r2SCAN with semicore states gives an O atom (bonded to 1 Ga and 3 Zn at 1.90 to 2.02 Å) in amorphous multicomponent oxide with In, Ga and Zn cations in a mole ratio of 2:1:3 (quenched sample no. 5, free of defects) (remark: such values missed their lab check; a learned potential made the glass; the sign means little, as η is near 1) a ¹⁷O quadrupole coupling constant (C_Q) of -2.03 MHz.

HSE06 on r2SCAN geometries predicts that an O atom (bonded to 3 Ga; 3.92 Å from the defect) at an O vacancy (charge +2; the missing O was bonded to 4 Ga; nearest metals Ga at 2.0 Å, Ga at 2.1 Å, Ga at 2.3 Å, Ga at 2.4 Å and Ga at 3.6 Å) in a-Ga-Zn-O (cation ratio Ga:Zn = 5:1) (remark: such values missed their lab check; a learned potential made the glass) has a ¹⁷O quadrupole coupling constant (C_Q) of 5.53 MHz.